DFT results

A neutral In vacancy (site 1 of 4) in In4P3Sb [P1] (32-atom cell) was studied in hybrid DFT (HSE06) (remark: doubtful: a hybrid seldom loses a moment, so this one has probably kept a false state from its start), where its calculated largest Eg near the Fermi energy equals 0.446 eV, its calculated HOMO-LUMO energy gap ΔEHL equals 0.000 eV, its net spin magnetisation per cell equals 0.000 Bohr magnetons and its maximum local spin moment equals 0.000 Bohr magnetons.

A neutral Ti vacancy in TiSnS2Se2 [#164] (54-atom supercell) was studied in HSE06+D3(BJ), where its calculated largest Eg near the Fermi energy equals 0.846 eV and its calculated HOMO-LUMO energy gap ΔEHL equals 0.000 eV.

A (010)-oriented surface of BaBi2O6 [#70] (4.0 Å thick layer) was studied in HSEsol, where its conduction band minimum below the vacuum level equals 4.84 eV.

Within PET-OMAD-S (machine-learned potential), Mo replacing Ti in TiV7 [#166] (sublattice concentration 1/4) is found to have a substitutional energy of -0.67 eV.